Computed values

ScAuGe (101̄0) (P6₃mc), 14.9 Å thick layer / DFT (PBEsol) / avg. NN distance rNN: 2.658 angstrom / film thickness measured between the outermost atomic centers: 13.80 angstrom / shortest nearest-neighbor distance: 2.561 angstrom
KYS₂ (112̄0) (R3̄m), 4.1 Å thick layer / DFT (r2SCAN) / avg. NN distance rNN: 2.734 angstrom / film thickness measured between the outermost atomic centers: 2.353 angstrom / shortest nearest-neighbor distance: 2.582 angstrom
SnPbS₂ (110) (P4/mmm), 14.6 Å thick layer / DFT (PBEsol) / avg. NN distance rNN: 2.758 angstrom / film thickness measured between the outermost atomic centers: 11.59 angstrom / shortest nearest-neighbor distance: 2.652 angstrom
CsBiF₆ (112̄0) (R3̄), 8.2 Å thick layer / DFT (PBE) / avg. NN distance rNN: 2.166 angstrom / film thickness measured between the outermost atomic centers: 7.221 angstrom / shortest nearest-neighbor distance: 2.026 angstrom
YCo₂B₂ (101) (I4/mmm), 13.3 Å thick layer / DFT (PBE) / avg. NN distance rNN: 2.140 angstrom / film thickness measured between the outermost atomic centers: 11.97 angstrom / shortest nearest-neighbor distance: 1.902 angstrom
LiBiO₃ (112̄0) (R3̄c), 10.9 Å thick layer / DFT (PBE) / avg. NN distance rNN: 1.972 angstrom / film thickness measured between the outermost atomic centers: 10.33 angstrom / shortest nearest-neighbor distance: 1.883 angstrom
ScAlO3 (R3c), (11-20) surface, 7.5 Å film / DFT (LDA) / avg. NN distance rNN: 1.882 angstrom / film thickness measured between the outermost atomic centers: 6.582 angstrom / shortest nearest-neighbor distance: 1.792 angstrom
Lu₄S₅O (100) (C2), 19.6 Å thick layer / DFT (r2SCAN) / avg. NN distance rNN: 2.417 angstrom / film thickness measured between the outermost atomic centers: 18.01 angstrom / shortest nearest-neighbor distance: 2.131 angstrom
CoNiSi₂ (001) (P2₁), 13.4 Å thick layer / DFT (PBE) / avg. NN distance rNN: 2.320 angstrom / film thickness measured between the outermost atomic centers: 11.95 angstrom / shortest nearest-neighbor distance: 2.286 angstrom
TaW (100) (C2/m), 16.0 Å thick layer / DFT (PBEsol) / avg. NN distance rNN: 2.705 angstrom / film thickness measured between the outermost atomic centers: 14.32 angstrom / shortest nearest-neighbor distance: 2.601 angstrom
ordered Sb₂Se₀.₅Te₂.₅ (C2/m), two-dimensional crystal, 2-layer / r2SCAN+D3(BJ) / avg. NN distance rNN: 2.996 angstrom / vertical distance between the top and bottom atoms: 17.65 angstrom / mean interlayer spacing ⟨d⟩: 10.29 angstrom
Cs₂ScInF₆ (110) (Fm3̄m), 13.4 Å thick layer / DFT (PBE) / avg. NN distance rNN: 2.274 angstrom / film thickness measured between the outermost atomic centers: 12.13 angstrom / shortest nearest-neighbor distance: 1.973 angstrom
TaN (101̄0) (P6̄2m), 12.0 Å thick layer / DFT (PBEsol) / avg. NN distance rNN: 2.076 angstrom / film thickness measured between the outermost atomic centers: 10.13 angstrom / shortest nearest-neighbor distance: 2.038 angstrom
NiCu₂ (010) (Immm), 3.5 Å thick layer / DFT (r2SCAN) / avg. NN distance rNN: 2.416 angstrom / film thickness measured between the outermost atomic centers: 1.793 angstrom / shortest nearest-neighbor distance: 2.416 angstrom
Si₂CGe (112̄0) (P3m1), 6.8 Å thick layer / DFT (PBEsol) / avg. NN distance rNN: 1.991 angstrom / film thickness measured between the outermost atomic centers: 6.766 angstrom / shortest nearest-neighbor distance: 1.822 angstrom
PdNiGeSi (Pmn21), (100) surface, 6.8 Å film / DFT (PBE) / avg. NN distance rNN: 2.344 angstrom / film thickness measured between the outermost atomic centers: 5.150 angstrom / shortest nearest-neighbor distance: 2.279 angstrom